Crystal, System, Functional, Remark, ¹⁷O quadrupolar coupling constant C_Q [MHz]
"a-InGaZnO4 (low density, 5.24 g/cc)", "O atom (bonded to 1 In and 3 Zn; 3.07 Å from the defect) at an O vacancy (charge 0; the missing O was bonded to 1 Ga and 2 Zn; nearest metals Ga at 1.6 Å, Zn at 1.7 Å, Zn at 2.1 Å, Zn at 2.9 Å and Ga at 3.0 Å)", HSE06 on r²SCAN geometries, such values missed their lab check; a learned potential made the glass; includes a lasting rearrangement of the glass, 1.99